Relaxed structures from a DFT study of interstitial H near the interface of pseudomorphic In0.5Ga0.5P on GaAs(001)

They can include metastable forms and reference structures, such as a clean host or a free molecule. Learned potentials proposed many of the starting structures, and made any amorphous part.

A periodic cell (As48Ga76HIn20P48, charge -1), relaxed in r2SCAN:
193
Lattice="11.3359 0 0 0 11.3359 0 0 0 33.8213" pbc="T T T"
Ga 2.832 2.837 0.622
Ga 8.498 2.836 0.627
Ga 2.831 8.508 0.627
Ga 8.501 8.503 0.62
Ga 0.001 0 0.658
Ga 5.67 -0.001 0.654
Ga 5.667 5.669 0.66
Ga 11.334 5.67 0.656
As 1.406 1.44 2.063
As 7.071 1.439 2.064
As 4.26 4.23 2.063
As 9.929 4.232 2.063
As 1.404 7.108 2.063
As 7.074 7.108 2.063
As 4.262 9.901 2.064
As 9.928 9.898 2.062
Ga 2.834 0.003 3.453
Ga 8.501 0 3.451
Ga 5.665 2.834 3.495
Ga 11.335 2.835 3.493
Ga 2.832 5.669 3.451
Ga 8.501 5.67 3.452
Ga 5.667 8.503 3.493
Ga 11.334 8.502 3.494
As 4.244 1.41 4.895
As 9.913 1.41 4.892
As 1.42 4.26 4.892
As 7.088 4.259 4.892
As 4.245 7.078 4.892
As 9.912 7.078 4.894
As 1.421 9.928 4.892
As 7.088 9.927 4.893
Ga 5.666 0 6.309
Ga 11.335 0 6.308
Ga 2.832 2.835 6.306
Ga 8.5 2.834 6.304
Ga 5.666 5.668 6.308
Ga 11.334 5.668 6.309
Ga 2.832 8.502 6.304
Ga 8.5 8.502 6.305
As 1.414 1.418 7.725
As 7.083 1.419 7.724
As 4.25 4.25 7.724
As 9.918 4.249 7.724
As 1.415 7.087 7.724
As 7.082 7.086 7.724
As 4.25 9.917 7.725
As 9.918 9.918 7.724
Ga 2.832 -0.001 9.141
Ga 8.5 0 9.14
Ga 5.666 2.833 9.14
Ga 11.334 2.833 9.14
Ga 2.832 5.668 9.14
Ga 8.5 5.667 9.141
Ga 5.666 8.501 9.14
Ga 11.334 8.502 9.14
As 4.25 1.418 10.556
As 9.918 1.418 10.556
As 1.414 4.249 10.555
As 7.082 4.248 10.556
As 4.25 7.085 10.556
As 9.918 7.086 10.556
As 1.414 9.916 10.556
As 7.083 9.916 10.556
Ga 2.832 2.833 11.976
Ga 8.5 2.832 11.977
Ga 5.665 5.666 11.973
Ga 11.334 5.667 11.972
Ga 2.832 8.5 11.976
Ga 8.5 8.501 11.976
Ga 5.666 11.335 11.972
Ga 11.333 11.334 11.972
As 1.419 1.408 13.386
As 7.088 1.406 13.388
As 4.244 4.257 13.389
As 9.912 4.257 13.387
As 1.42 7.074 13.389
As 7.088 7.075 13.387
As 4.245 9.924 13.386
As 9.912 9.925 13.389
Ga 5.666 2.832 14.787
Ga 11.333 2.832 14.786
Ga 2.832 5.665 14.832
Ga 8.5 5.665 14.828
Ga 5.667 8.499 14.786
Ga 11.334 8.5 14.787
Ga 2.833 11.334 14.825
Ga 8.499 11.333 14.832
As 4.261 1.433 16.214
As 9.928 1.437 16.217
As 1.402 4.224 16.219
As 7.072 4.227 16.216
As 4.262 7.105 16.217
As 9.928 7.104 16.216
As 1.406 9.897 16.214
As 7.071 9.892 16.22
Ga 5.668 5.665 17.624
Ga 11.331 5.665 17.623
Ga 5.664 11.332 17.625
Ga 11.335 11.333 17.621
Ga 2.833 2.825 17.655
Ga 8.498 2.831 17.658
Ga 2.835 8.503 17.654
Ga 8.5 8.496 17.66
P 1.469 1.326 18.942
P 7.137 1.329 18.942
P 4.197 4.324 18.934
P 9.859 4.332 18.945
P 1.469 7.005 18.933
P 7.137 6.998 18.949
P 4.196 9.996 18.948
P 9.865 9.998 18.939
In 0.004 2.834 20.369
In 5.662 2.824 20.373
Ga 2.832 5.665 20.359
Ga 8.496 5.661 20.393
In 5.679 8.509 20.384
In 11.334 8.498 20.371
Ga 2.833 11.331 20.387
Ga 8.5 11.327 20.38
P 4.108 1.425 21.78
P 9.787 1.424 21.772
P 7.215 4.226 21.795
P 1.547 4.26 21.765
P 4.124 7.071 21.762
P 9.784 7.094 21.79
P 1.55 9.892 21.791
P 7.225 9.919 21.794
In 5.645 0.009 23.238
Ga 2.819 2.847 23.213
Ga 8.514 2.821 23.23
In 5.664 5.661 23.211
In 11.332 5.663 23.205
Ga 2.825 8.441 23.207
Ga 8.503 8.506 23.229
In 11.313 11.314 23.195
P 7.239 1.407 24.636
P 1.451 1.48 24.568
P 4.123 4.258 24.634
P 9.798 4.254 24.635
P 1.513 7.075 24.642
P 7.21 7.078 24.631
P 4.161 9.801 24.571
P 9.817 9.893 24.65
H 4.273 1.282 24.758
Ga 3.212 0.366 25.675
In 5.648 2.802 26.05
Ga 2.834 5.671 26.047
Ga 8.524 11.332 26.048
In 11.313 2.838 26.084
Ga 8.514 5.678 26.053
In 5.666 8.468 26.074
In 0.074 8.559 26.121
P 1.669 10.03 27.386
P 9.813 1.384 27.499
P 1.534 4.261 27.485
P 7.211 4.261 27.458
P 4.121 7.064 27.494
P 9.82 7.095 27.464
P 7.195 9.931 27.47
P 4.156 1.46 27.584
Ga 2.786 8.542 28.829
Ga 8.502 2.833 28.861
Ga 2.821 2.852 28.923
In 5.674 5.655 28.909
In 11.335 5.679 28.917
Ga 8.507 8.507 28.863
In 0.069 11.277 28.869
In 5.669 11.323 28.945
P 1.529 1.436 30.33
P 7.224 1.444 30.322
P 4.121 4.246 30.341
P 9.787 4.228 30.312
P 1.552 7.118 30.312
P 7.216 7.111 30.309
P 4.109 9.879 30.321
P 9.799 9.905 30.301
Ga 2.835 0.001 31.703
Ga 8.515 0.002 31.7
Ga 2.831 5.687 31.715
Ga 8.501 5.67 31.7
In 5.665 8.499 31.746
In 11.332 8.503 31.739
In 5.668 2.832 31.751
In 11.326 2.833 31.753
P 4.189 1.327 33.16
P 9.854 1.329 33.167
P 1.475 4.343 33.157
P 7.146 4.343 33.158
P 4.19 7.002 33.169
P 9.857 6.997 33.155
P 1.475 10.009 33.156
P 7.149 10.009 33.151

A periodic cell (As48Ga76HIn20P48, charge -1), relaxed in r2SCAN:
193
Lattice="11.3359 0 0 0 11.3359 0 0 0 33.8213" pbc="T T T"
Ga 2.834 2.839 0.624
Ga 8.502 2.84 0.619
Ga 2.836 8.506 0.62
Ga 8.505 8.507 0.624
Ga 5.667 0.005 0.656
Ga 11.333 0.009 0.654
Ga 5.669 5.673 0.654
Ga 11.335 5.676 0.656
As 1.405 1.443 2.061
As 7.074 1.444 2.059
As 4.263 4.235 2.06
As 9.93 4.235 2.06
As 1.407 7.112 2.06
As 7.074 7.111 2.06
As 4.261 9.902 2.06
As 9.931 9.904 2.061
Ga 2.833 0.003 3.451
Ga 8.5 0.004 3.451
Ga 5.668 2.838 3.492
Ga 11.335 2.838 3.492
Ga 2.833 5.672 3.45
Ga 8.501 5.672 3.451
Ga 0.001 8.508 3.493
Ga 5.667 8.506 3.492
As 4.246 1.412 4.891
As 9.913 1.413 4.891
As 1.421 4.262 4.891
As 7.089 4.262 4.891
As 4.245 7.08 4.891
As 9.914 7.081 4.89
As 1.422 9.93 4.893
As 7.089 9.93 4.891
Ga 5.667 0.002 6.308
Ga 11.334 0.003 6.309
Ga 2.833 2.836 6.305
Ga 8.501 2.836 6.305
Ga 5.666 5.67 6.309
Ga 11.335 5.67 6.308
Ga 2.833 8.504 6.306
Ga 8.501 8.504 6.304
As 1.415 1.42 7.724
As 7.083 1.42 7.724
As 4.25 4.251 7.724
As 9.919 4.251 7.724
As 1.415 7.088 7.724
As 7.083 7.088 7.724
As 4.251 9.919 7.724
As 9.918 9.919 7.724
Ga 2.832 0 9.142
Ga 8.5 0 9.143
Ga 5.666 2.834 9.142
Ga 11.334 2.834 9.142
Ga 2.832 5.668 9.143
Ga 8.5 5.668 9.142
Ga 5.666 8.502 9.142
Ga 11.333 8.502 9.141
As 4.25 1.418 10.557
As 9.918 1.418 10.558
As 1.414 4.248 10.557
As 7.082 4.249 10.556
As 4.25 7.086 10.557
As 9.918 7.086 10.557
As 1.415 9.916 10.555
As 7.082 9.916 10.557
Ga 2.831 2.832 11.979
Ga 8.499 2.833 11.979
Ga 5.666 5.666 11.975
Ga 11.333 5.666 11.975
Ga 2.831 8.501 11.979
Ga 8.498 8.5 11.979
Ga 5.665 11.334 11.975
Ga 11.335 11.333 11.975
As 1.42 1.405 13.39
As 7.087 1.407 13.389
As 4.244 4.257 13.389
As 9.911 4.257 13.39
As 1.419 7.074 13.389
As 7.088 7.074 13.39
As 4.242 9.925 13.39
As 9.912 9.924 13.389
Ga 5.665 2.83 14.79
Ga 11.331 2.829 14.789
Ga 2.831 5.665 14.832
Ga 8.499 5.665 14.837
Ga 5.664 8.498 14.789
Ga 11.329 8.495 14.79
Ga 2.832 11.334 14.836
Ga 8.502 11.334 14.831
As 4.263 1.436 16.224
As 9.925 1.437 16.222
As 1.402 4.224 16.215
As 7.071 4.223 16.222
As 4.26 7.102 16.22
As 9.928 7.1 16.227
As 1.397 9.893 16.216
As 7.075 9.892 16.214
Ga 5.666 5.662 17.629
Ga 11.333 5.652 17.632
Ga 5.679 11.332 17.624
Ga 11.329 11.329 17.628
Ga 2.828 2.834 17.66
Ga 8.498 2.831 17.669
Ga 2.824 8.497 17.655
Ga 8.496 8.499 17.664
P 1.463 1.336 18.937
P 4.191 4.331 18.949
P 1.467 6.989 18.942
P 7.136 6.995 18.949
P 4.197 9.999 18.924
P 9.85 10.004 18.949
P 7.145 1.327 18.957
P 9.865 4.32 18.961
Ga 8.518 0.014 20.421
In 5.664 2.827 20.374
In 11.306 2.787 20.402
Ga 2.835 5.67 20.395
Ga 8.501 5.663 20.395
In 5.637 8.484 20.364
In 11.322 8.492 20.357
Ga 2.834 11.334 20.355
P 1.564 9.893 21.72
P 4.105 1.425 21.784
P 1.537 4.228 21.769
P 7.219 4.224 21.792
P 4.098 7.103 21.806
P 9.774 7.104 21.801
P 7.18 9.903 21.763
P 9.839 1.356 21.865
Ga 2.826 2.848 23.22
Ga 8.516 2.802 23.213
In 11.323 5.642 23.196
In 5.655 5.66 23.188
Ga 8.432 8.499 23.216
In 5.652 11.329 23.202
Ga 2.768 8.531 23.266
In 0.113 11.172 23.359
P 7.168 1.434 24.628
P 1.542 1.472 24.647
P 4.143 4.241 24.63
P 9.778 4.25 24.631
P 1.551 6.998 24.625
P 7.174 7.067 24.633
H 1.211 9.86 24.587
P 4.125 9.922 24.639
P 9.638 9.93 24.631
In 0.14 8.682 25.871
Ga 2.804 11.332 26.039
Ga 8.423 0.009 26.053
In 5.667 2.849 26.071
In 11.319 2.852 26.062
Ga 2.834 5.628 26.051
Ga 8.529 5.71 26.058
In 5.655 8.502 26.057
P 9.876 7.168 27.385
P 4.13 1.415 27.477
P 9.784 1.4 27.463
P 1.523 4.26 27.495
P 7.216 4.284 27.469
P 4.12 7.07 27.474
P 7.168 9.93 27.498
P 1.556 9.951 27.537
Ga 8.529 8.492 28.826
In 5.649 0.013 28.93
In 11.324 0.011 28.926
Ga 2.835 2.834 28.872
Ga 8.505 2.844 28.86
In 5.67 5.677 28.911
In 11.311 5.721 28.873
Ga 2.837 8.502 28.891
P 1.545 1.451 30.323
P 7.218 1.452 30.313
P 4.12 4.234 30.314
P 9.796 4.247 30.295
P 1.542 7.108 30.319
P 7.23 7.12 30.298
P 4.123 9.896 30.336
P 9.777 9.895 30.311
Ga 2.828 0.004 31.71
Ga 8.501 0.006 31.701
In 5.668 2.842 31.746
In 11.335 2.856 31.74
Ga 2.832 5.672 31.704
Ga 8.503 5.674 31.692
In 5.686 8.505 31.746
In 11.333 8.511 31.742
P 9.859 1.339 33.148
P 4.189 1.334 33.156
P 1.479 4.348 33.16
P 7.149 4.349 33.152
P 4.194 7.002 33.151
P 9.857 7.001 33.152
P 1.473 10.013 33.159
P 7.151 10.016 33.161

A periodic cell (As48Ga76HIn20P48, net moment 1 μB), relaxed in r2SCAN:
193
Lattice="11.3359 0 0 0 11.3359 0 0 0 33.8213" pbc="T T T"
Ga 2.845 2.806 0.645
Ga 8.512 2.82 0.636
Ga 2.845 8.483 0.636
Ga 8.512 8.484 0.639
Ga 0.008 5.651 0.672
Ga 5.681 5.651 0.672
Ga 0.016 11.32 0.675
Ga 5.68 11.318 0.669
As 1.416 1.42 2.078
As 7.081 1.427 2.067
As 4.27 4.214 2.068
As 9.936 4.217 2.071
As 1.413 7.094 2.067
As 7.082 7.093 2.071
As 4.27 9.883 2.068
As 9.939 9.884 2.068
Ga 0.007 2.823 3.503
Ga 5.676 2.823 3.502
Ga 2.842 5.656 3.458
Ga 8.509 5.657 3.462
Ga 0.008 8.491 3.502
Ga 5.675 8.491 3.502
Ga 2.844 11.321 3.465
Ga 8.509 11.326 3.458
As 4.251 1.402 4.896
As 9.917 1.402 4.895
As 1.426 4.253 4.894
As 7.094 4.252 4.895
As 4.25 7.07 4.894
As 9.918 7.071 4.895
As 1.426 9.918 4.897
As 7.094 9.921 4.894
Ga 2.838 2.829 6.307
Ga 8.506 2.829 6.307
Ga 0.004 5.664 6.311
Ga 5.672 5.664 6.31
Ga 2.838 8.496 6.308
Ga 8.506 8.498 6.307
Ga 0.004 11.331 6.311
Ga 5.673 11.331 6.311
As 1.417 1.418 7.723
As 7.085 1.418 7.722
As 4.252 4.249 7.722
As 9.92 4.25 7.722
As 1.417 7.086 7.723
As 7.085 7.086 7.722
As 4.252 9.917 7.723
As 9.92 9.917 7.723
Ga 2.834 0.002 9.137
Ga 8.502 0.002 9.136
Ga 0 2.837 9.136
Ga 5.668 2.836 9.136
Ga 2.834 5.671 9.136
Ga 8.502 5.67 9.137
Ga 0.001 8.504 9.136
Ga 5.668 8.504 9.136
As 9.915 1.425 10.549
As 1.413 4.257 10.548
As 4.248 7.093 10.55
As 7.081 9.924 10.549
As 4.249 1.426 10.55
As 7.081 4.255 10.551
As 9.917 7.093 10.55
As 1.413 9.923 10.551
Ga 5.665 0.009 11.963
Ga 11.33 0.009 11.96
Ga 2.831 2.846 11.964
Ga 8.498 2.842 11.967
Ga 5.664 5.677 11.961
Ga 11.334 5.677 11.963
Ga 2.831 8.51 11.967
Ga 8.499 8.512 11.965
As 1.411 1.427 13.371
As 7.083 1.421 13.38
As 4.239 4.273 13.378
As 9.909 4.272 13.377
As 1.416 7.089 13.38
As 7.083 7.09 13.374
As 4.24 9.941 13.378
As 9.906 9.941 13.378
Ga 2.822 0.022 14.803
Ga 8.495 0.014 14.819
Ga 5.66 2.849 14.77
Ga 11.329 2.849 14.772
Ga 2.829 5.684 14.818
Ga 8.496 5.684 14.809
Ga 5.664 8.516 14.769
Ga 11.329 8.519 14.77
As 4.244 1.459 16.197
As 9.922 1.458 16.207
As 1.395 4.247 16.208
As 7.065 4.25 16.198
As 4.257 7.128 16.205
As 9.918 7.127 16.2
As 1.393 9.928 16.195
As 7.062 9.912 16.207
Ga 5.644 0.019 17.592
Ga 11.324 0.02 17.609
Ga 2.824 2.855 17.641
Ga 8.489 2.858 17.632
Ga 5.665 5.689 17.602
Ga 11.323 5.693 17.598
Ga 2.828 8.543 17.62
Ga 8.493 8.519 17.64
P 1.463 1.351 18.937
P 7.107 1.357 18.904
P 4.189 4.362 18.923
P 9.849 4.362 18.925
P 7.13 7.022 18.935
P 1.459 7.057 18.895
P 4.186 10.025 18.935
P 9.848 10.024 18.933
Ga 8.451 0.021 20.334
In 5.655 2.854 20.344
In 11.32 2.859 20.34
Ga 2.829 5.744 20.311
Ga 2.825 0.021 20.375
Ga 8.492 5.69 20.37
In 5.662 8.526 20.356
In 11.331 8.528 20.351
P 9.72 1.459 21.715
P 1.533 4.342 21.686
P 4.112 1.453 21.782
P 7.199 4.258 21.773
P 4.113 7.12 21.774
P 9.779 7.126 21.775
P 1.55 9.918 21.793
P 7.2 9.934 21.785
In 11.241 0.001 23.092
Ga 2.832 2.976 23.086
In 5.649 0.016 23.214
Ga 8.481 2.849 23.203
In 5.66 5.689 23.191
In 11.323 5.688 23.182
Ga 2.831 8.499 23.232
Ga 8.496 8.524 23.214
P 1.226 1.775 24.273
P 7.208 1.419 24.628
P 4.133 4.253 24.617
P 9.753 4.299 24.607
P 1.535 7.075 24.631
P 7.204 7.096 24.621
P 4.168 9.874 24.647
P 9.816 9.925 24.631
H 2.057 0.836 25.185
Ga 2.841 5.659 26.049
Ga 8.477 5.682 26.04
Ga 8.507 11.333 26.046
In 5.657 2.814 26.055
In 11.256 2.925 26.072
In 0.009 8.49 26.063
In 5.691 8.474 26.078
Ga 2.975 11.113 26.273
P 4.186 1.377 27.532
P 9.825 1.387 27.47
P 1.553 4.24 27.477
P 7.204 4.241 27.466
P 4.148 7.045 27.487
P 9.808 7.057 27.473
P 7.221 9.92 27.48
P 1.539 9.813 27.582
Ga 2.847 2.802 28.89
Ga 8.514 2.815 28.871
In 5.682 5.637 28.931
In 0.013 5.65 28.924
Ga 2.848 8.411 28.948
Ga 8.518 8.486 28.877
In 0.018 11.318 28.939
In 5.716 11.312 28.972
P 1.559 1.423 30.33
P 7.256 1.429 30.344
P 4.131 4.2 30.326
P 9.797 4.208 30.313
P 7.227 7.094 30.316
P 4.137 9.864 30.33
P 9.801 9.875 30.325
P 1.552 7.045 30.371
Ga 2.846 5.619 31.747
Ga 8.512 5.652 31.712
Ga 2.85 11.31 31.721
Ga 8.528 11.316 31.733
In 0.006 2.819 31.763
In 5.683 2.813 31.765
In 0.01 8.482 31.77
In 5.684 8.478 31.771
P 4.202 1.307 33.164
P 9.876 1.311 33.174
P 1.485 4.306 33.183
P 7.157 4.327 33.162
P 4.202 6.972 33.169
P 9.864 6.976 33.165
P 1.489 9.991 33.166
P 7.161 9.99 33.168

A periodic cell (As48Ga76HIn20P48, net moment 1 μB), relaxed in r2SCAN:
193
Lattice="11.3359 0 0 0 11.3359 0 0 0 33.8213" pbc="T T T"
Ga 2.833 2.836 0.629
Ga 8.501 2.837 0.627
Ga 2.833 8.504 0.627
Ga 8.502 8.504 0.629
Ga 5.667 0.002 0.662
Ga 11.334 0.004 0.661
Ga 5.667 5.67 0.661
Ga 11.335 5.671 0.662
As 1.405 1.44 2.062
As 7.073 1.441 2.061
As 4.262 4.231 2.061
As 9.929 4.231 2.061
As 1.405 7.109 2.061
As 7.073 7.109 2.061
As 4.261 9.899 2.061
As 9.93 9.9 2.062
Ga 2.833 0.002 3.455
Ga 8.501 0.002 3.455
Ga -0.001 2.836 3.496
Ga 5.667 2.836 3.496
Ga 2.833 5.67 3.454
Ga 8.501 5.67 3.455
Ga -0.001 8.504 3.496
Ga 5.667 8.504 3.496
As 4.246 1.41 4.891
As 9.913 1.411 4.892
As 1.421 4.26 4.891
As 7.089 4.26 4.892
As 4.245 7.078 4.892
As 9.914 7.079 4.891
As 1.421 9.928 4.892
As 7.089 9.928 4.891
Ga -0.001 0.001 6.31
Ga 5.667 0.001 6.31
Ga 2.833 2.835 6.306
Ga 8.501 2.835 6.306
Ga -0.001 5.669 6.31
Ga 5.667 5.669 6.31
Ga 2.833 8.503 6.306
Ga 8.501 8.503 6.306
As 1.416 1.419 7.724
As 7.084 1.419 7.724
As 4.251 4.25 7.724
As 9.919 4.25 7.724
As 1.416 7.087 7.724
As 7.084 7.087 7.724
As 4.251 9.918 7.724
As 9.919 9.918 7.724
Ga 2.833 0 9.141
Ga 8.501 0 9.141
Ga -0.001 2.834 9.14
Ga 5.667 2.834 9.14
Ga 2.833 5.668 9.141
Ga 8.501 5.668 9.141
Ga -0.001 8.502 9.14
Ga 5.667 8.502 9.14
As 4.251 1.419 10.556
As 9.92 1.419 10.557
As 1.416 4.249 10.557
As 7.084 4.249 10.556
As 4.251 7.087 10.557
As 9.919 7.087 10.556
As 1.416 9.917 10.556
As 7.083 9.917 10.556
Ga 0 -0.001 11.971
Ga 5.667 0 11.971
Ga 2.833 2.834 11.975
Ga 8.501 2.834 11.975
Ga -0.001 5.667 11.971
Ga 5.668 5.668 11.971
Ga 2.833 8.502 11.975
Ga 8.501 8.501 11.975
As 1.422 1.408 13.389
As 7.09 1.408 13.389
As 4.246 4.259 13.389
As 9.913 4.259 13.389
As 1.421 7.076 13.388
As 7.09 7.076 13.389
As 4.245 9.927 13.389
As 9.914 9.926 13.388
Ga 2.834 -0.001 14.828
Ga 8.502 -0.001 14.827
Ga -0.001 2.833 14.783
Ga 5.668 2.833 14.784
Ga 2.834 5.667 14.827
Ga 8.501 5.667 14.828
Ga 5.667 8.501 14.783
Ga 11.335 8.5 14.784
As 4.264 1.438 16.22
As 9.93 1.439 16.219
As 1.405 4.227 16.217
As 7.073 4.227 16.22
As 4.263 7.106 16.219
As 9.931 7.105 16.221
As 1.403 9.896 16.218
As 7.074 9.895 16.217
Ga 5.672 -0.001 17.619
Ga 0 5.663 17.621
Ga 5.668 5.666 17.62
Ga 11.335 11.334 17.619
Ga 2.834 2.834 17.652
Ga 8.502 2.832 17.655
Ga 2.832 8.501 17.651
Ga 8.5 8.5 17.653
P 1.471 1.333 18.942
P 7.143 1.331 18.949
P 4.195 4.334 18.946
P 9.864 4.33 18.95
P 1.472 6.998 18.943
P 7.141 6.998 18.946
P 4.196 10.003 18.939
P 9.859 10.003 18.945
Ga 2.837 0.003 20.372
Ga 8.505 -0.001 20.389
In 5.668 2.832 20.363
In 11.333 2.824 20.369
Ga 2.835 5.668 20.381
Ga 8.501 5.663 20.382
In 5.661 8.497 20.358
In 11.331 8.498 20.355
P 4.117 1.431 21.788
P 9.797 1.416 21.805
P 1.545 4.238 21.783
P 7.219 4.231 21.789
P 4.119 7.095 21.789
P 9.786 7.096 21.788
P 1.555 9.9 21.765
P 7.203 9.906 21.783
Ga 2.836 2.845 23.216
Ga 8.503 2.827 23.223
In 5.666 5.662 23.194
In 11.33 5.66 23.197
Ga 2.823 8.5 23.221
Ga 8.473 8.486 23.204
In 0.021 11.308 23.226
In 5.659 11.333 23.201
P 1.539 1.445 24.634
P 7.189 1.423 24.63
P 4.136 4.252 24.631
P 9.794 4.252 24.631
P 1.538 7.063 24.627
P 7.19 7.082 24.633
H 0.984 9.93 24.628
P 4.123 9.919 24.63
P 9.73 9.92 24.631
Ga 2.822 0.003 26.046
Ga 2.834 5.66 26.049
Ga 8.503 5.676 26.047
In 0.02 8.532 26.033
Ga 8.471 0.017 26.063
In 5.665 2.84 26.065
In 11.329 2.844 26.063
In 5.658 8.505 26.059
P 4.131 1.408 27.474
P 9.798 1.408 27.474
P 1.532 4.264 27.478
P 7.203 4.269 27.472
P 4.129 7.073 27.474
P 9.812 7.09 27.458
P 1.539 9.937 27.498
P 7.188 9.931 27.479
In 5.66 0.006 28.927
In 11.33 0.005 28.93
Ga 2.833 2.835 28.872
Ga 8.501 2.84 28.871
In 5.667 5.671 28.921
In 11.333 5.68 28.915
Ga 2.836 8.501 28.881
Ga 8.504 8.504 28.865
P 1.547 1.448 30.316
P 7.215 1.448 30.313
P 4.119 4.228 30.313
P 9.788 4.232 30.309
P 1.546 7.112 30.317
P 7.218 7.114 30.309
P 4.12 9.895 30.32
P 9.783 9.895 30.314
Ga 2.831 0.003 31.711
Ga 8.499 0.004 31.709
Ga 2.833 5.669 31.71
Ga 8.501 5.671 31.707
In 5.667 2.837 31.755
In 11.334 2.841 31.754
In 5.672 8.504 31.756
In 11.334 8.505 31.755
P 4.189 1.33 33.156
P 9.857 1.331 33.154
P 1.478 4.344 33.157
P 7.146 4.344 33.154
P 4.19 6.997 33.155
P 9.856 6.997 33.156
P 1.476 10.011 33.157
P 7.146 10.012 33.157

A periodic cell (As48Ga76HIn20P48, net moment 1 μB), relaxed in r2SCAN:
193
Lattice="11.3359 0 0 0 11.3359 0 0 0 33.8213" pbc="T T T"
Ga 2.833 2.83 0.627
Ga 8.501 2.83 0.629
Ga 2.834 8.498 0.629
Ga 8.501 8.499 0.627
Ga -0.001 5.664 0.661
Ga 5.667 5.665 0.662
Ga 5.667 11.332 0.661
Ga 11.334 11.333 0.662
As 1.404 1.437 2.061
As 7.072 1.436 2.061
As 4.261 4.227 2.061
As 9.929 4.227 2.061
As 1.405 7.104 2.061
As 7.072 7.105 2.061
As 4.261 9.895 2.061
As 9.928 9.895 2.061
Ga 2.834 -0.001 3.453
Ga 8.502 -0.001 3.453
Ga 0 2.833 3.496
Ga 5.668 2.833 3.495
Ga 2.834 5.667 3.453
Ga 8.502 5.667 3.453
Ga 0 8.501 3.495
Ga 5.668 8.501 3.496
As 4.246 1.409 4.89
As 9.914 1.409 4.89
As 1.422 4.259 4.89
As 7.09 4.259 4.89
As 4.246 7.077 4.89
As 9.914 7.077 4.89
As 1.422 9.927 4.889
As 7.09 9.927 4.89
Ga 0.001 0.002 6.307
Ga 5.669 0.002 6.307
Ga 2.835 2.836 6.304
Ga 8.503 2.836 6.304
Ga 0.001 5.67 6.307
Ga 5.669 5.67 6.307
Ga 2.835 8.503 6.303
Ga 8.503 8.504 6.304
As 1.417 1.421 7.72
As 7.085 1.421 7.721
As 4.253 4.252 7.721
As 9.921 4.252 7.721
As 1.418 7.089 7.721
As 7.085 7.089 7.721
As 4.253 9.92 7.72
As 9.921 9.92 7.721
Ga 2.836 0.004 9.135
Ga 8.504 0.004 9.137
Ga 0.003 2.838 9.136
Ga 5.67 2.838 9.136
Ga 2.837 5.672 9.137
Ga 8.504 5.672 9.136
Ga 0.002 8.506 9.136
Ga 5.67 8.506 9.136
As 4.254 1.423 10.551
As 9.922 1.424 10.552
As 1.419 4.254 10.553
As 7.087 4.254 10.551
As 4.255 7.091 10.552
As 9.922 7.092 10.551
As 1.419 9.922 10.55
As 7.086 9.922 10.552
Ga 0.004 0.006 11.965
Ga 5.67 0.006 11.966
Ga 2.838 2.839 11.97
Ga 8.506 2.841 11.97
Ga 0.003 5.674 11.966
Ga 5.673 5.674 11.966
Ga 2.837 8.509 11.969
Ga 8.506 8.508 11.97
As 1.424 1.415 13.383
As 7.093 1.416 13.381
As 4.25 4.266 13.382
As 9.917 4.267 13.384
As 1.425 7.085 13.381
As 7.095 7.083 13.384
As 4.249 9.933 13.383
As 9.918 9.934 13.382
Ga 2.836 0.005 14.82
Ga 8.507 0.009 14.817
Ga 0.005 2.844 14.777
Ga 5.673 2.843 14.777
Ga 2.839 5.678 14.816
Ga 8.507 5.676 14.826
Ga 0.002 8.508 14.778
Ga 5.674 8.511 14.777
As 4.266 1.446 16.206
As 9.932 1.45 16.208
As 1.407 4.248 16.209
As 7.077 4.237 16.215
As 4.27 7.113 16.209
As 9.936 7.117 16.219
As 1.407 9.902 16.212
As 7.085 9.903 16.21
Ga 5.678 0.009 17.6
Ga 11.331 0.006 17.605
Ga 8.509 2.844 17.649
Ga 2.84 2.852 17.63
Ga 0.005 5.684 17.625
Ga 5.675 5.679 17.615
Ga 2.837 8.502 17.64
Ga 8.511 8.511 17.658
P 7.141 1.342 18.934
P 1.468 1.354 18.911
P 4.201 4.341 18.933
P 9.869 4.345 18.946
P 7.145 7.011 18.948
P 4.209 10.002 18.917
P 1.484 7.014 18.955
P 9.871 10.017 18.952
Ga 2.876 0.053 20.305
Ga 8.486 0 20.37
In 0.003 2.835 20.359
In 5.688 2.858 20.355
Ga 2.835 5.656 20.373
Ga 8.515 5.686 20.385
In 5.662 8.505 20.365
In 0.042 8.55 20.397
P 9.754 1.449 21.769
P 4.144 1.456 21.769
P 1.546 4.234 21.787
P 7.228 4.253 21.791
P 4.128 7.071 21.781
P 9.802 7.117 21.793
P 7.211 9.904 21.789
P 1.731 10.096 21.978
H 2.518 10.961 22.877
In 11.23 0.037 23.238
Ga 2.829 2.824 23.216
Ga 8.486 2.839 23.227
In 5.666 5.652 23.206
In 11.325 5.656 23.196
Ga 8.486 8.488 23.222
In 5.657 11.332 23.196
Ga 2.871 8.415 23.271
P 1.518 1.415 24.633
P 7.195 1.409 24.632
P 4.127 4.237 24.634
P 9.798 4.242 24.636
P 7.195 7.074 24.637
P 4.152 9.896 24.649
P 1.523 7.046 24.653
P 9.767 9.896 24.653
Ga 8.5 5.66 26.049
Ga 2.828 11.324 26.041
In 0.003 2.836 26.072
In 5.663 2.825 26.064
Ga 2.833 5.644 26.066
In 0.001 8.494 26.065
In 5.68 8.493 26.083
Ga 8.485 11.332 26.063
P 4.126 1.395 27.472
P 9.799 1.401 27.475
P 1.531 4.255 27.494
P 7.198 4.255 27.474
P 4.133 7.062 27.479
P 9.799 7.066 27.475
P 1.532 9.924 27.474
P 7.202 9.926 27.495
Ga 2.832 2.821 28.878
Ga 8.498 2.828 28.872
In 5.666 5.658 28.926
In 11.33 5.665 28.93
Ga 2.831 8.492 28.872
Ga 8.505 8.494 28.88
In 5.658 11.332 28.928
In 11.332 11.329 28.921
P 1.544 1.433 30.317
P 7.212 1.438 30.315
P 4.118 4.215 30.317
P 9.783 4.218 30.316
P 1.546 7.107 30.317
P 7.215 7.103 30.316
P 4.113 9.885 30.316
P 9.789 9.887 30.318
Ga 2.833 5.662 31.71
Ga 8.499 5.662 31.712
Ga 2.83 11.328 31.712
Ga 8.499 11.331 31.709
In 5.667 2.828 31.759
In 11.334 2.829 31.755
In 0 8.498 31.76
In 5.666 8.496 31.755
P 4.187 1.321 33.156
P 9.855 1.323 33.156
P 1.476 4.336 33.156
P 7.144 4.337 33.158
P 4.188 6.99 33.156
P 9.855 6.99 33.157
P 1.477 10.005 33.161
P 7.144 10.005 33.155
